Calculated properties

crystal	system	method	remark	Gibbs energy change ΔG for forming the prereaction complex from the separated reactants at 25 °C [kJ mol⁻¹]	Gibbs free energy of the first transition state (Si-O bond formation and H transfer) relative to the separated reactants at 25 °C [kJ mol⁻¹]	ΔG of the first intermediate (adduct) vs. separated reactants at 25 °C [kJ mol⁻¹]	TS2 free energy vs. free reactants (2 H transfers, 25 °C) [kJ mol⁻¹]	G(INT2, adduct) − G(separated reactants) at 25 °C [kJ mol⁻¹]	Gibbs free energy of TS3 (Si–O bond formation with H transfer) relative to the separated reactants at 25 °C [kJ mol⁻¹]
the aqueous cleavage of the Si-O bond of SiF3-OHf(OH)3 (a cluster model of a silicate of Hf) by OH⁻	3 further explicit waters, etchant at 1 mol/L, associative path	ωB97M-V/SMD//B3LYP-D4	this method missed its lab check; includes the metal's uptake of water; the metal may hold too few waters; forms with a further bridge, which can be much lower, were left out	-91.7	-73.3	-107.2	-62.9	-90.9	-68.9